Computed values

| Crystal | Space group | System | Theory | Remark | IP [eV] |
|---|---|---|---|---|---|
| HfNiGe | No. 216 | (110) surface, 12.3 Å thin film | vdW-DF3-opt2 | - | 4.4 |
| monoclinic hafnium oxide | No. 14 | (110) surface, 7.2 Å thin film | GGA-PBEsol | - | 6.1 |
| MgCdZn₃Te₅ | No. 44 | (100) surface, 8.8 Å thin film | HSE | - | 5.8 |
| Mg₂VI₆ | No. 162 | 2D slab, 2-layer | r²SCAN | - | 5.5 |
| Ba₂CaS₃ | No. 71 | (010) surface, 12.3 Å thin film | GGA-PBEsol | - | 4.3 |
| CaBi₂O₄ | No. 12 | (001) surface, 12.2 Å thin film | GGA-PBEsol | - | 5.6 |
| AuAlClBr3 | - | sheet | TASK | doubtful | 7.1 |
| 1T-HfS2 | P-3m1 | sheet, 2 layers | LDA | - | 6.5 |
| Pt₃Se₄Te₂ | - | substitutional Bi impurity at the Pt site (next to 3 Se and 3 Te) in a sheet, 1 out of 9 | TM | doubtful | 4.8 |
| Pb₂Sn₂SeTe₃ | No. 166 | (10-10) surface, 3.8 Å thin film | HSE | - | 4.5 |
| CsLuTe₂ | No. 166 | (11-20) surface, 6.6 Å thin film | EV93 | - | 3.5 |
| SrCF | No. 12 | (010) surface, 6.1 Å thin film | HSEsol | - | 5.2 |